Simulation summary

reaction chd* → cyclo[CH2CHCHCHCHCH]* + H* on Si-terminated tetragonal MoSi2(112), chd: 1,3-cyclohexadiene | r2SCAN+rVV10//rev-vdW-DF2 (remark: the same calculation in rev-vdW-DF2 missed its lab check) | activation barrier from the adsorbed reactant 1.53 eV | energy of the transition state relative to the gas-phase reactant -0.61 eV
pristine Mo(110), reaction Ru(tmm)(CO)3 → Ru(tmm)(CO)2* + CO* (Ru(tmm)(CO)3 = tricarbonyl(trimethylenemethane)ruthenium) at a full inhibitor layer of butylphosphonic acid (bound by BuPO3H2 → PC4H10O3* + ½ H2; 5.9 per nm²), 1.54 nm² cell, gas at 10 Pa | transition-state theory on optB88-vdW//r2SCAN+rVV10 (remark: not checked against measurements; a surface atom is drawn up, over an unknown barrier; from a constrained structure, not a true saddle; its electronic state is in doubt; the final products' energy is unknown; the inhibitors move aside, over an unknown barrier; with estimated vibrations) | log10 of the net rate per site in s⁻¹, ignoring competing reactions (150 °C) -118.0 | log10 of the net rate per site in s⁻¹, ignoring competing reactions (250 °C) -96.0 | log10 of the net rate per site in s⁻¹, ignoring competing reactions (350 °C) -81.0
Al$_{3}$Y [P6$_{3}$/mmc], stoichiometric crystal | PBEsol + transition-state theory with r2SCAN vibrations (remark: the same calculation in r2SCAN missed its lab check on diffusion in compounds; a lower path may exist) | Arrhenius activation energy at 300 °C of the net-transport (not tracer) diffusivity of Al (along c) 2.43 eV | log10 of the net-transport (not tracer) diffusivity of Al in cm²/s at 100 °C (along c) -33.5 | log10 of the net-transport (not tracer) diffusivity of Al in cm²/s at 300 °C (along c) -22.0 | log10 of the net-transport (not tracer) diffusivity of Al in cm²/s at 400 °C (along c) -18.9
Σ11 (113)[1-10] symmetric tilt grain boundary in rock-salt MgO | DFT-r2SCAN (remark: from thin grains and few k-points, so it can be tenths of an eV off; the two grains' band edges are offset, which narrows the gap) | highest occupied level relative to the bulk valence band maximum -0.05 eV | lowest empty level relative to the bulk conduction band minimum -0.75 eV
gas-phase dissociation GaCl(NEt2)⁻ → GaCl⁻ + NEt2 | ωB97M-V//ωB97X-D3(BJ) (remark: not checked against measurements) | dissociation energy at 0 K 2.97 eV
Si(100)-(2×1) with H-Si-Si-H surface dimers (one H per dimer atom), reaction RuCpEt(CO)2 → Ru(C5H5)(CO)2* + Et* (opening one of the surface's Si-Si bonds; RuCpEt(CO)2 = dicarbonyl(cyclopentadienyl)(ethyl)ruthenium), 1.18 nm² cell | HSE06-D3(BJ)//r2SCAN+rVV10 (remark: not checked against measurements) | reaction energy (from the separated reactants to the adsorbed products) -1.60 eV
Na + Ba system (two neutral atoms in free space), lowest electronic state found, spin-unrestricted | scalar-relativistic r2SCAN | expectation value of S² (1.1 Å apart) 0.89 | expectation value of S² (1.2 Å apart) 0.88 | expectation value of S² (1.3 Å apart) 0.87 | expectation value of S² (1.4 Å apart) 0.87 | expectation value of S² (1.5 Å apart) 0.88 | expectation value of S² (1.6 Å apart) 1.04
orthorhombic antipolar polymorph of Hf$_{0.5}$Zr$_{0.5}$O$_{2}$ with Pbca symmetry, clamped to the polar phase's (001) plane at -3% biaxial strain, in its own lowest orientation, one quasi-random Hf16Zr16O64 cell | r2SCAN+rVV10 | effective coordination number of Hf 6.8 | mean bond length of Hf 2.130 Å | effective coordination number of Zr 6.8 | mean bond length of Zr 2.141 Å | effective coordination number of O 3.4 | mean bond length of O 2.133 Å
HF$_{2}$⁻-mediated Si–O bond scission in the SiO$_{2}$ model cluster Si(OH)$_{3}$-OSiH$_{3}$ in water, 3 further explicit waters, etchant at 1 mol/L, associative path | B3LYP-D4/C-PCM (remark: this method missed its lab check) | Gibbs energy rise at 25 °C (between the two points that set ωB97M-V's barrier) 51.4 kJ/mol
Ba-doped m-HfO$_{2}$ (P21/c), 9.38 cat% Ba, with 4.69% compensating O vacancies, stress-free, one quasi-random Hf29Ba3O61 cell | DFT (LDA) (remark: not checked against measurements) | mean optical permittivity 4.93
free-standing SnO$_{2}$ in the rutile structure (P42/mnm, (110) slab, thickness = 3 cation layers), bare | one-shot HSE06 on r2SCAN+rVV10 orbitals and geometries (remark: not checked against measurements; a one-shot gap may be too wide; the k-mesh can miss a band edge) | electron affinity (from the bulk band edge, mean of both faces) 6.19 eV
pristine Ru(0001), inhibitor layer of (3-aminopropyl)triethoxysilane (bound by APTES → SiC9H22NO3* + ½ H2), 1.57 nm² cell | rev-vdW-DF2//r2SCAN+rVV10 (remark: r2SCAN+rVV10 missed its lab check on layers' densities and losses) | reaction energy per added molecule (from 0 to 0.6 per nm²) -2.45 eV | reaction energy per added molecule (from 0.6 to 1.3 per nm²) -1.78 eV | reaction energy per added molecule (from 1.3 to 1.9 per nm²) 0.50 eV
zinc-blende SiGe [F-43m], B on Ge's site next to a vacancy of Si, an ordered alloy, net spin 2 μB at charge -1 and 1 μB at charge -2 | DFT-r2SCAN (remark: the spin is unsure; the pair isn't bound at some charges; such values missed their lab check) | emission width at 0 K (electron capture at charge -1) 0.04 eV | emission width at 0 K (hole capture at charge -2) 0.10 eV
zinc-blende AlP [F$\bar{4}$3m], Zr dopant on an Al site (ZrAl), charge +1, no free-carrier scattering, 1e20 defects/cm³ | r2SCAN + T-matrix and Boltzmann transport (remark: this method missed its lab check on dopants that give free carriers; the defect's scattering is probably a little low) | lattice thermal conductivity at 300 K (with only the defect's force-constant change) 58.5 W/(m K)
chlorine substituting for oxygen in amorphous indium zinc oxide with In:Zn = 1:3, mean over sites | DFT-r2SCAN (remark: a learned potential made the glass; not checked against measurements) | reaction energy of filling the O vacancy (negative if favourable) (from ½Cl2, charge 0 when empty and +1 when filled, Fermi level at the conduction band minimum) -2.32 eV | reaction energy of filling the O vacancy (negative if favourable) (from ½Cl2, charge +2 when empty and +1 when filled, Fermi level at the conduction band minimum) -1.33 eV
amorphous SiO$_{2}$ with 4.1 OH/nm², band of the Si-O stretch of OH bonded to Si (mixed with the motion of the slab's own bonds; one mode per cell) at the reacting site after the step O-H* + SiMe3Cl → O-SiMe2Cl* + CH4, 1.5 nm² cell | rev-vdW-DF2 (remark: one small patch, and a learned potential made the glass; the product may have lower forms) | mean length of the stretching bonds 1.644 Å